| formula | case | method | remark | Y 3d5/2 CLS relative to the substrate component [eV] | initial-state Y 3d5/2 chemical shift referenced to the substrate signal [eV] | Y 3d5/2 XPS shift due to final-state effects, measured from the substrate's own peak [eV] |
|---|---|---|---|---|---|---|
| hydroxylated (111)-oriented slab of bixbyite Y2O3 with 3.1 bridged OH groups per nm² | surface Y atom (bonded to 5 O, and to O of the adsorbate; 1.3 Å below the adsorbate-free surface's top heavy atom; one of 2 alike) beside the adsorbed product of the step O-H* + MoO2Cl2 → O-MoO2Cl* + HCl, coverage = 0.52/nm2 | r2SCAN ΔSCF on r2SCAN+rVV10 geometries | its lab check passed, but had no case like this; the product may have lower forms; less sure for a transition metal in a compound | 0.19 | 0.14 | 0.05 |